## RaPtBr₂Cl₄ [No. 5]
GGA-PBEsol results
hole conductivity effective mass (directional harmonic mean): 1.639 m₀
energy of mixing ΔE_mix (reference states: RaPtCl₆ and RaPtBr₆, both in space group R3̄m): 7.859 meV per atom

## BaCaPb₂Sn₄O₁₂ [No. 123]
r2SCAN meta-GGA results
remark: doubtful
hole conductivity effective mass (directional harmonic mean): 1.363 m₀

## NaLiAg₄Cl₆ [No. 65]
DFT-LDA results
hole conductivity effective mass (directional harmonic mean): 0.629 m₀

## LiNbO3-type zinc metagermanate
SCAN results
hole conductivity effective mass (directional harmonic mean): 2.470 m₀

## Cs2AgAuCl5F [Fmm2]
r2SCAN meta-GGA results
hole conductivity effective mass (directional harmonic mean): 0.547 m₀
energy of mixing ΔE_mix (reference states: Cs₂AgAuF₆ and Cs₂AgAuCl₆, both in space group I4/mmm): 11.00 meV per atom

## SrCaMg₄O₆ [No. 12]
r2SCAN meta-GGA results
hole conductivity effective mass (directional harmonic mean): 0.932 m₀
arithmetic mean of the Voigt and Reuss shear moduli: 74.71 GPa
E_Hill: 187.5 GPa
νH: 0.255
longitudinal sound velocity vl (polycrystalline): 7.767 km/s
transverse wave speed cT in a polycrystalline solid: 4.455 km/s

## GeSSe [P21/c]
rev-vdW-DF2 results
hole conductivity effective mass (directional harmonic mean): 0.525 m₀

## Sn₂NiF₆ [No. 147]
r2SCAN+rVV10 results
hole conductivity effective mass (directional harmonic mean): 2.985 m₀
largest atomic spin magnetic moment: 1.748 μB

## Zr₃Pd₄SbPAs₂ [No. 42]
GGA-PBEsol results
hole conductivity effective mass (directional harmonic mean): 0.412 m₀
energy of mixing ΔE_mix (reference states: Zr₃Pd₄Sb₂As₂ and Zr₃Pd₄P₂As₂, both in space group I4̄2m): 8.534 meV per atom

## Ga₄Se₃S [No. 12]
r2SCAN-L results
hole conductivity effective mass (directional harmonic mean): 0.374 m₀

## HgSe [Pnma], sheet, 2 layers
rVV10 results
hole conductivity effective mass (directional harmonic mean): 0.163 m₀

## Hf₃ZrS₂Se₆ [No. 6]
mTASK results
hole conductivity effective mass (directional harmonic mean): 0.331 m₀

## CaAg₂GeF₈ [No. 65]
GGA-PBEsol results
remark: doubtful
hole conductivity effective mass (directional harmonic mean): 5.109 m₀

## Ge₂O₃ [No. 148]
GGA-PBEsol results
hole conductivity effective mass (directional harmonic mean): 0.708 m₀

## Mg₂Cd₄Te₃Se₃ [No. 1]
r2SCAN meta-GGA results
hole conductivity effective mass (directional harmonic mean): 0.348 m₀
energy of mixing ΔE_mix (reference states: MgCd₂Te₃ and MgCd₂Se₃, both in space group Cc): 10.46 meV per atom

## Sn₂PtS₆ [No. 12], sheet, 1L nanosheet
r2SCAN+rVV10 results
hole conductivity effective mass (directional harmonic mean): 0.504 m₀

## Cs₂Pb₂STe₂ [No. 12]
r2SCAN+SOC results
remark: doubtful
hole conductivity effective mass (directional harmonic mean): 1.228 m₀

## Rb₂CaBr₄ [No. 12]
HLE17 results
remark: doubtful
hole conductivity effective mass (directional harmonic mean): 3.134 m₀

## CuCd2GaS4 [I-42m]
HSE06 hybrid DFT results
hole conductivity effective mass (directional harmonic mean): 0.776 m₀

## MgS₂C₂O₆F₆ [No. 148], sheet, 1L nanosheet
vdW-DF2 results
remark: doubtful
hole conductivity effective mass (directional harmonic mean): 6.155 m₀

## Te₂O₃ClF [No. 1]
r2SCAN+D3(BJ) results
remark: doubtful
hole conductivity effective mass (directional harmonic mean): 3.106 m₀

## Zr3Mn3Ir3Si2Ge [Imm2]
GGA-PBEsol results
hole conductivity effective mass (directional harmonic mean): 0.319 m₀
arithmetic mean of the Voigt and Reuss shear moduli: 82.90 GPa
E_Hill: 221.7 GPa
maximum phonon frequency at Γ (simulation cell): 319.7 cm^-1
energy of mixing ΔE_mix (reference states: ZrMnIrGe and ZrMnIrSi, both in space group F4̄3m): -0.815 meV per atom
νH: 0.337

## Au₄In₄TeSe₇ [No. 6]
GGA-PBEsol results
hole conductivity effective mass (directional harmonic mean): 0.450 m₀
energy of mixing ΔE_mix (reference states: AuInTe₂ and AuInSe₂, both in space group I4̄2m): 2.559 meV per atom

## Li₂SeI₆ [No. 148]
DFT-LDA results
hole conductivity effective mass (directional harmonic mean): 0.700 m₀